At the PBEsol on HSE06 geometries level, Ge on La's site next to a vacancy of La in hexagonal La2O3 (space group P-3m1) (charge -1, spin 1/2, about C1 symmetry, nucleus: La with 7 O at 2.28 to 2.88 Å, 2.88 Å from the atom with the most spin) (remark: this charge is never the stable one; the isotropic part lacks core polarization) shows a ¹³⁹La isotropic hyperfine coupling constant of -13.8 MHz and an anisotropic HF constant b of ¹³⁹La (defined by A∥ = a + 2b) of 0.48 MHz.